Formula	Symmetry	Case	Method	Remark	Result	experiment
indium(I) tetrafluoroborate (InBF<sub>4</sub>)	Pnma, no. 62	neutral F vacancy defect (site 1 of 3), cell size N<sub>atoms</sub> = 24	r2SCAN	-	total magnetization of the cell 0.998 Bohr magnetons; highest spin moment of any atom 0.219 Bohr magnetons	-
LaYTa<sub>2</sub>O<sub>8</sub>	C2, no. 5	-	r2SCAN	-	theoretical widest DOS gap near the Fermi level E<sub>F</sub> 4.611 eV; theoretical gap between the highest occupied and lowest unoccupied levels 4.611 eV	-
Ti<sub>2</sub>N<sub>2</sub>O(010) slab	Cmc2<sub>1</sub>, no. 36	9.0 Å thick	PBEsol	-	theoretical VBM–CBM gap 2.07 eV	-
ZrTi<sub>3</sub>O<sub>8</sub>	P2, no. 3	neutral native Ti interstitial, 24-atom supercell, referenced to the pure elements	r2SCAN	doubtful	ΔE<sub>f</sub> 0.20 eV	-
TaNbCN	Pm	O substituting for C (next to 2 Nb and 4 Ta), 25% O	PBEsol	-	DOS within ~0.4 eV of E<sub>F</sub> 0.347 states/eV per atom	-
4H-zinc sulfide(10-10) slab	-	13.3 Å thick	PBE	-	IP 5.83 eV	ZnS (phase not stated): ionisation energy 7.5 eV
beta-Ge3N4	P63/m	neutral Cu interstitial, 28-atom cell	MS2	-	theoretical widest DOS gap near the Fermi level E<sub>F</sub> 1.261 eV; theoretical gap between the highest occupied and lowest unoccupied levels 0.000 eV	-
rocksalt magnesium sulfide(001) slab	-	7.8 Å thick	PBE	-	IP 5.58 eV	-
tantalum carbide (TaC)	-	slab cut parallel to the (110) plane, ~8 Å thick, outermost Ta replaced by Ti	PW91	-	WF 3.70 eV	-
Ga<sub>3</sub>NO<sub>3</sub>(0001) slab	P6<sub>3</sub>/m, no. 176	7.8 Å thick	PBEsol	-	mean nearest-neighbour distance 1.814 Å; separation of the film's two opposite outermost atomic planes 7.080 Å; minimum interatomic distance 1.746 Å	-
CsLuS<sub>2</sub>	R-3m, no. 166	-	RPBE	-	theoretical VBM–CBM gap 2.21 eV	-
WMoSi<sub>4</sub>	Cmmm, no. 65	neutral antisite Si on the Mo sublattice, 48-atom supercell, referenced to the pure elements	PBE	doubtful: it includes the strain energy of another functional's geometry	ΔE<sub>f</sub> 5.70 eV	-
ZrSnO<sub>4</sub>(001) slab	I4<sub>1</sub>/amd, no. 141	6.9 Å thick	PBEsol	-	WF 6.73 eV	-
SnSiC<sub>2</sub>(11-20) slab	P6<sub>3</sub>mc, no. 186	5.0 Å thick	PBE	-	electron affinity χ 4.54 eV	-
cubic aluminum phosphide	-	-	r2SCAN	-	theoretical VBM–CBM gap 1.92 eV	band gap 2.5 eV (0 K)
WMoSeTe3	Pm	sheet, 1 layer	rev-vdW-DF2	-	E<sub>form</sub> -0.18 eV per atom	-